regular Si-Si bond with added O near the interface of SiO<sub>2</sub> on Si(001), 0.2 Å deep in a-SiO<sub>2</sub>, measured from interface 2
functional: r2SCAN
remark: one site in one model; shallow levels aren't counted
most stable charge state over the full Si bandgap: 0.00 e

Si on Al's site near the interface of Al2O3 on Si(001), lower Si(001)/a-Al<sub>2</sub>O<sub>3</sub> interface (interface 2), 1.6 Å into the a-Al<sub>2</sub>O<sub>3</sub>, site bonded to 4 O
functional: TASK
remark: one site in one model; shallow levels aren't counted
most stable charge state over the full Si bandgap: 1 e

Si dangling bond (backed by two Si and one O) with added CH3 near the interface of HfO2/SiO2 on Si(001), in the silicon layer, 0.5 Å away from interface 4 with SiO<sub>2</sub>, bottom (001) face
functional: HISS
remark: one site in one model; shallow levels aren't counted; a lower structure may be missing; its depth differs with its charge
most stable charge state over the full Si bandgap: 0.00 e

near-interface B_Si in the Si<sub>3</sub>N<sub>4</sub>/Si(001) system, at a depth of 9.3 Å in the Si from interface 1
functional: HISS
remark: one site in one model; shallow levels aren't counted
most stable charge state over the full Si bandgap: -1 e

interstitial H near the interface of Si2N2O on Si(001), 1.0 Å into the Si from interface 1, bonded to 1 Si at charge +1, bonded to 1 Si at charge -1
functional: HSE06
remark: one site in one model; shallow levels aren't counted; includes a wider rearrangement of the stack
most stable charge state over the full Si bandgap: 1 e

O-vacancy–2H complex near the interface of a Si<sub>4</sub>O<sub>5</sub>N<sub>2</sub> overlayer on Si(001), 1.5 Å deep in a-Si<sub>4</sub>O<sub>5</sub>N<sub>2</sub>, measured from interface 1
functional: HSE06
remark: one site in one model; shallow levels aren't counted
most stable charge state over the full Si bandgap: 0.00 e

Si on Hf's site near the interface of HfO2 on Si(001), HfO<sub>2</sub> on the top face of Si(001), site bonded to 6 O in the amorphous HfO<sub>2</sub>, 6.2 Å from interface 1
functional: HISS
remark: one site in one model; shallow levels aren't counted
most stable charge state over the full Si bandgap: 0.00 e

H_i near the interfaces of the ZrO<sub>2</sub>/SiO<sub>2</sub>/Si(001) stack, depth 2.1 Å in the amorphous SiO<sub>2</sub>, from interface 2 (the first interface between SiO<sub>2</sub> and ZrO<sub>2</sub>), 1 O neighbours in charge state +1, 1 Zr in charge state -1
functional: TASK
remark: one site in one model; shallow levels aren't counted
most stable charge state over the full Si bandgap: -1 e